First-principles data

When trigonal MgYAu₂Zn₂ in P3̄m1 is calculated with DFT (LDA) (remark: doubtful: it includes the strain energy of another functional's geometry), the ΔEf is -0.55 eV atom⁻¹.

When neutral V_Mg (next to 3 Ni and 5 Rh) in rhombohedral Mg₄Rh₃Ni in R3̄m (32-atom supercell) is calculated with HISS, the DOS within ~0.4 eV of EF is 0.372 states/eV per atom.

We ran rVV10 on monoclinic Nb₂W₂S₅Se₃ in Pm and found that its DOS within ~0.4 eV of EF is 0.550 states/eV per atom.

We ran HISS+SOC on a (100)-oriented surface of tetragonal CsKPdH₄ in I4̄m2 (15.2 Å thick layer) and found that its electron affinity χ is 1.57 eV.

When neutral V_La in tetragonal BaMg₃La₂ in P4/mmm (24-atom supercell, referenced to the pure elements) is calculated with DFT-PBEsol, the formation enthalpy is 1.59 eV.

We ran DFT-r2SCAN on a neutral Sb vacancy (site 2 of 4) in In5GaAs2Sb4 in P1 (36-atom cell, from the pure elements) (remark: doubtful) and found that its formation enthalpy is 2.31 eV.

When monoclinic Ag₄Cu in C2/m is calculated with BEEF-vdW, the DOS within ~0.2 eV of EF is 0.262 states/eV per atom.

When monoclinic PdFePt₅ in Cm is calculated with DFT-PBEsol, the ρ_calc is 18.55 g/cm^3, the mean nearest-neighbour distance is 2.694 Å, the a-axis length is 9.094 Å, the unit-cell parameter b is 2.742 Å, the c-axis lattice parameter is 8.208 Å and the β (conventional cell) is 95.54 °.

We ran DFT-PBEsol on monoclinic Cu₄TiSiSe₂Te₄ in Cm and found that its volume is 22.3 A^3/atom.

When neutral Arᵢ in tetragonal Sr₂Ag₃GaAl₄ in P4̄m2 (30-atom supercell, referenced to the pure elements) is calculated with DFT-PBEsol, the formation enthalpy is 4.04 eV.

We ran r2SCAN+D3(BJ)-ATM on a sheet of In2Te5 in C2/m (4 layers) and found that its ionization potential is 5.10 eV.

We ran DFT-HSE06 on orthorhombic Y₂ScIrGa₃Sn₂ in Amm2 and found that its volume is 21.0 A^3/atom.

When a (010)-oriented surface of orthorhombic BaMg₂S₃ in Immm (12.9 Å thick layer) is calculated with DFT-r2SCAN, the computed lowest direct band-gap energy E_dir is 2.198 eV.

We ran DFT-r2SCAN on neutral Co_Pd in delafossite PdCoO₂ in R3̄m (28-atom supercell) and found that its DOS within ~0.4 eV of EF is 0.182 states/eV per atom, its degree of spin polarisation around EF is 3.13 %, its total spin moment ms of the cell is 2.762 μB and its highest spin moment of any atom is 2.341 μB.

We ran DFT-PBEsol on neutral Sb_Cu in orthorhombic AgCuSbS₄ in Imma (28-atom supercell) and found that its DOS within ~0.4 eV of EF is 0.469 states/eV per atom.

When Pb_Na (site 1 of 2) in monoclinic Na₂InRhO₄ in P2/m (substitution level 1/8) is calculated with N12 (remark: doubtful: it includes the strain energy of another functional's geometry), the substitutional energy is 3.08 eV.